Simulation summary

## amorphous mixed oxide of indium, gallium and zinc in the atomic proportions 1:4:1, O atom (of a hydroxyl; neighbours Ga at 2.03 Å (which has 5 O), In at 2.22 Å (6 O), In at 2.23 Å (5 O); H at 0.963 Å; 0.96 Å from the defect) at interstitial H (charge +1; as a hydroxyl; nearest metals Zn at 2.4 Å, Ga at 2.5 Å, Ga at 2.5 Å, In at 2.7 Å and In at 2.8 Å), convolved with a 1 eV broadening function, energies calibrated on the observed peak of ZnO
r2SCAN with a full core hole results
remark: such values missed their lab check; a learned potential made the glass
leading-edge position of the O K-edge XAS at σ_abs = 0.25 Mb: 533.74 eV
intensity-weighted mean energy of the O K-edge absorption (528–548 eV): 539.84 eV
energy of the 1st of 2 peaks in the oxygen K-edge X-ray absorption spectrum: 535.2 eV
energy of the 2nd of 2 maxima in the oxygen K-edge X-ray absorption spectrum: 543.4 eV

## amorphous Ga-Zn mixed oxide with a molar Ga-to-Zn ratio of 1:2, O atom (neighbours Ga at 1.85 Å (which has 4 O), Ga at 1.91 Å (3 O), Zn at 1.94 Å (4 O); 3.21 Å from the defect) at an O vacancy (charge 0; the missing O was bonded to 3 Ga; nearest metals Ga at 1.4 Å, Ga at 1.7 Å, Ga at 2.4 Å, Zn at 3.4 Å and Zn at 3.7 Å), convolved with a 1 eV broadening function, energies calibrated on the observed peak of ZnO
r2SCAN with a full core hole results
remark: such values missed their lab check; a learned potential made the glass; includes a lasting rearrangement of the glass
leading-edge position of the O K-edge XAS at σ_abs = 0.25 Mb: 532.58 eV
intensity-weighted mean energy of the O K-edge absorption (528–548 eV): 538.59 eV
energy of the 1st of 2 peaks in the oxygen K-edge X-ray absorption spectrum: 534.1 eV
energy of the 2nd of 2 maxima in the oxygen K-edge X-ray absorption spectrum: 536.3 eV

## amorphous mixed oxide of indium, gallium and zinc in the atomic proportions 3:2:1, O atom (neighbours In at 2.11 Å (which has 6 O), In at 2.16 Å (6 O), In at 2.21 Å (6 O), Zn at 2.22 Å (5 O)), defect-free, melt-quenched sample 6, broadened by 1 eV, energy scale aligned to the experimental peak of ZnO
r2SCAN with a full core hole results
remark: such values missed their lab check; a learned potential made the glass
leading-edge position of the O K-edge XAS at σ_abs = 0.25 Mb: 531.44 eV
intensity-weighted mean energy of the O K-edge absorption (528–548 eV): 538.28 eV
energy of the 1st of 4 peaks in the oxygen K-edge X-ray absorption spectrum: 532.9 eV
energy of the 2nd of 4 maxima in the oxygen K-edge X-ray absorption spectrum: 535.6 eV
energy position of peak 3 of 4 in the O K-edge absorption spectrum: 538.1 eV
4th peak energy in O K-XANES (of 4 peaks): 540.4 eV

## amorphous In-Ga-Zn oxide (In:Ga:Zn = 5:1:6), O atom (neighbours Zn at 2.01 Å (which has 4 O), Zn at 2.03 Å (4 O), In at 2.04 Å (5 O), In at 2.18 Å (6 O)), defect-free, quenched sample 7, 1 eV broadening, energy scale calibrated to ZnO's measured peak
r2SCAN with a full core hole results
remark: such values missed their lab check; a learned potential made the glass
leading-edge position of the O K-edge XAS at σ_abs = 0.25 Mb: 531.78 eV
intensity-weighted mean energy of the O K-edge absorption (528–548 eV): 538.48 eV
energy of the 1st of 3 peaks in the oxygen K-edge X-ray absorption spectrum: 533.9 eV
energy of the 2nd of 3 maxima in the oxygen K-edge X-ray absorption spectrum: 539.0 eV
energy position of peak 3 of 3 in the O K-edge absorption spectrum: 541.9 eV

## amorphous InGaZnO4 with a low mass density of 5.53 g cm⁻³, O atom (neighbours In at 2.08 Å (which has 6 O), In at 2.12 Å (5 O), In at 2.22 Å (6 O)), defect-free, melt-quenched sample 5, broadened by 1 eV, energy scale aligned to the experimental peak of ZnO
r2SCAN with a full core hole results
remark: such values missed their lab check; a learned potential made the glass
leading-edge position of the O K-edge XAS at σ_abs = 0.25 Mb: 531.18 eV
intensity-weighted mean energy of the O K-edge absorption (528–548 eV): 538.21 eV
energy of the 1st of 3 peaks in the oxygen K-edge X-ray absorption spectrum: 532.8 eV
energy of the 2nd of 3 maxima in the oxygen K-edge X-ray absorption spectrum: 540.5 eV
energy position of peak 3 of 3 in the O K-edge absorption spectrum: 544.5 eV

## amorphous In-Zn mixed oxide with a molar In-to-Zn ratio of 1:2, O atom (neighbours Zn at 2.00 Å (which has 3 O), Zn at 2.02 Å (4 O), In at 2.11 Å (4 O), In at 2.31 Å (6 O); 2.66 Å from the defect) at an O vacancy (charge 0; the missing O was bonded to 2 In and 2 Zn; nearest metals In at 1.8 Å, Zn at 1.8 Å, Zn at 2.5 Å, In at 2.7 Å and Zn at 3.1 Å), convolved with a 1 eV broadening function, energies calibrated on the observed peak of ZnO
r2SCAN with half a core hole results
remark: such values missed their lab check; a learned potential made the glass
leading-edge position of the O K-edge XAS at σ_abs = 0.25 Mb: 531.22 eV
intensity-weighted mean energy of the O K-edge absorption (528–548 eV): 538.29 eV
energy of the 1st of 2 peaks in the oxygen K-edge X-ray absorption spectrum: 535.4 eV
energy of the 2nd of 2 maxima in the oxygen K-edge X-ray absorption spectrum: 545.7 eV

## amorphous In-Zn oxide (In:Zn = 1:1), O atom (neighbours Zn at 1.95 Å (which has 4 O), In at 2.10 Å (6 O), In at 2.12 Å (6 O), Zn at 2.34 Å (5 O)), defect-free, quenched sample 5, 1 eV broadening, energy scale calibrated to ZnO's measured peak
r2SCAN with a full core hole results
remark: such values missed their lab check; a learned potential made the glass
leading-edge position of the O K-edge XAS at σ_abs = 0.25 Mb: 531.74 eV
intensity-weighted mean energy of the O K-edge absorption (528–548 eV): 538.11 eV
energy of the 1st of 4 peaks in the oxygen K-edge X-ray absorption spectrum: 533.9 eV
energy of the 2nd of 4 maxima in the oxygen K-edge X-ray absorption spectrum: 538.1 eV
energy position of peak 3 of 4 in the O K-edge absorption spectrum: 540.5 eV
4th peak energy in O K-XANES (of 4 peaks): 545.5 eV

## amorphous In-Zn mixed oxide with a molar In-to-Zn ratio of 1:3, O atom (neighbours Zn at 1.90 Å (which has 4 O), Zn at 1.98 Å (4 O), Zn at 2.04 Å (4 O), Zn at 2.05 Å (5 O)), defect-free, melt-quenched sample 5, broadened by 1 eV, energy scale aligned to the experimental peak of ZnO
LAK with a full core hole on r2SCAN geometries results
remark: such values missed their lab check; a learned potential made the glass
leading-edge position of the O K-edge XAS at σ_abs = 0.25 Mb: 531.93 eV
intensity-weighted mean energy of the O K-edge absorption (528–548 eV): 538.63 eV
energy of the 1st of 4 peaks in the oxygen K-edge X-ray absorption spectrum: 535.2 eV
energy of the 2nd of 4 maxima in the oxygen K-edge X-ray absorption spectrum: 540.0 eV
energy position of peak 3 of 4 in the O K-edge absorption spectrum: 541.9 eV
4th peak energy in O K-XANES (of 4 peaks): 546.8 eV

## amorphous mixed oxide of indium, gallium and zinc in the atomic proportions 2:3:1, O atom (of a hydroxyl; neighbours In at 2.15 Å (which has 6 O), In at 2.24 Å (6 O), In at 2.39 Å (5 O); H at 0.981 Å; 0.98 Å from the defect) at interstitial H (charge +1; as a hydroxyl; nearest metals Ga at 2.6 Å, In at 2.6 Å, Ga at 2.7 Å, In at 2.8 Å and In at 3.0 Å), convolved with a 1 eV broadening function, energies calibrated on the observed peak of ZnO
r2SCAN with half a core hole results
remark: such values missed their lab check; a learned potential made the glass
leading-edge position of the O K-edge XAS at σ_abs = 0.25 Mb: 533.23 eV
intensity-weighted mean energy of the O K-edge absorption (528–548 eV): 539.92 eV
energy of the 1st of 2 peaks in the oxygen K-edge X-ray absorption spectrum: 534.8 eV
energy of the 2nd of 2 maxima in the oxygen K-edge X-ray absorption spectrum: 539.3 eV

## amorphous In-Zn mixed oxide with a molar In-to-Zn ratio of 1:5, O atom (neighbours Zn at 1.89 Å (which has 4 O), Zn at 1.95 Å (4 O), Zn at 1.98 Å (4 O), Zn at 2.05 Å (4 O); 3.9 Å from the defect) at an O vacancy (charge +2; the missing O was bonded to 2 In and 2 Zn; nearest metals In at 2.2 Å, Zn at 2.2 Å, In at 2.4 Å, Zn at 2.5 Å and Zn at 3.2 Å), convolved with a 1 eV broadening function, energies calibrated on the observed peak of ZnO
r2SCAN with a full core hole results
remark: such values missed their lab check; a learned potential made the glass; the structure isn't a minimum in HSE06
leading-edge position of the O K-edge XAS at σ_abs = 0.25 Mb: 531.94 eV
intensity-weighted mean energy of the O K-edge absorption (528–548 eV): 538.75 eV
energy of the 1st of 2 peaks in the oxygen K-edge X-ray absorption spectrum: 535.5 eV
energy of the 2nd of 2 maxima in the oxygen K-edge X-ray absorption spectrum: 544.0 eV

## amorphous In-Ga mixed oxide with a molar In-to-Ga ratio of 1:2, mean spectrum of 8 random O atoms, defect-free, melt-quenched sample 2, broadened by 1 eV, energy scale aligned to the experimental peak of ZnO
r2SCAN with half a core hole results
remark: such values missed their lab check; a learned potential made the glass
leading-edge position of the O K-edge XAS at σ_abs = 0.25 Mb: 531.89 eV
intensity-weighted mean energy of the O K-edge absorption (528–548 eV): 539.12 eV
energy of the 1st of 2 peaks in the oxygen K-edge X-ray absorption spectrum: 535.2 eV
energy of the 2nd of 2 maxima in the oxygen K-edge X-ray absorption spectrum: 539.8 eV

## amorphous In-Ga-Zn oxide (In:Ga:Zn = 2:1:3), O atom (neighbours Ga at 1.90 Å (which has 5 O), Zn at 1.91 Å (5 O), Zn at 1.92 Å (4 O)), defect-free, quenched sample 2, 1 eV broadening, energy scale calibrated to ZnO's measured peak
r2SCAN with half a core hole results
remark: such values missed their lab check; a learned potential made the glass
leading-edge position of the O K-edge XAS at σ_abs = 0.25 Mb: 531.72 eV
intensity-weighted mean energy of the O K-edge absorption (528–548 eV): 539.21 eV
energy of the 1st of 2 peaks in the oxygen K-edge X-ray absorption spectrum: 534.2 eV
energy of the 2nd of 2 maxima in the oxygen K-edge X-ray absorption spectrum: 539.6 eV

## amorphous Ga-Zn mixed oxide with a molar Ga-to-Zn ratio of 1:1, O atom (neighbours Ga at 1.86 Å (which has 4 O), Ga at 1.90 Å (4 O), Zn at 1.93 Å (4 O)), defect-free, melt-quenched sample 7, broadened by 1 eV, energy scale aligned to the experimental peak of ZnO
LAK with a full core hole on r2SCAN geometries results
remark: such values missed their lab check; a learned potential made the glass
leading-edge position of the O K-edge XAS at σ_abs = 0.25 Mb: 532.69 eV
intensity-weighted mean energy of the O K-edge absorption (528–548 eV): 538.56 eV
energy of the 1st of 2 peaks in the oxygen K-edge X-ray absorption spectrum: 535.0 eV
energy of the 2nd of 2 maxima in the oxygen K-edge X-ray absorption spectrum: 537.9 eV

## amorphous In-Ga-Zn oxide (In:Ga:Zn = 1:1:2), O atom (neighbours Zn at 1.90 Å (which has 4 O), Zn at 1.93 Å (4 O), In at 2.14 Å (5 O)), defect-free, quenched sample 5, 1 eV broadening, energy scale calibrated to ZnO's measured peak
r2SCAN with a full core hole results
remark: such values missed their lab check; a learned potential made the glass
leading-edge position of the O K-edge XAS at σ_abs = 0.25 Mb: 531.20 eV
intensity-weighted mean energy of the O K-edge absorption (528–548 eV): 538.22 eV
energy of the 1st of 3 peaks in the oxygen K-edge X-ray absorption spectrum: 534.3 eV
energy of the 2nd of 3 maxima in the oxygen K-edge X-ray absorption spectrum: 537.0 eV
energy position of peak 3 of 3 in the O K-edge absorption spectrum: 543.8 eV

## amorphous In-Ga mixed oxide with a molar In-to-Ga ratio of 1:5, O atom (neighbours Ga at 1.85 Å (which has 4 O), Ga at 1.86 Å (4 O), In at 2.16 Å (5 O)), defect-free, melt-quenched sample 2, broadened by 1 eV, energy scale aligned to the experimental peak of ZnO
LAK with a full core hole on r2SCAN geometries results
remark: such values missed their lab check; a learned potential made the glass
leading-edge position of the O K-edge XAS at σ_abs = 0.25 Mb: 532.58 eV
intensity-weighted mean energy of the O K-edge absorption (528–548 eV): 538.62 eV
energy of the 1st of 4 peaks in the oxygen K-edge X-ray absorption spectrum: 534.3 eV
energy of the 2nd of 4 maxima in the oxygen K-edge X-ray absorption spectrum: 537.9 eV
energy position of peak 3 of 4 in the O K-edge absorption spectrum: 540.9 eV
4th peak energy in O K-XANES (of 4 peaks): 546.6 eV